formula	case	method	spin population on Ru
aqueous [RuO2F(OH)(H2O)]	trigonal bipyramidal, triplet	ωB97M-V/SMD//B3LYP-D4 with no outer waters	0.94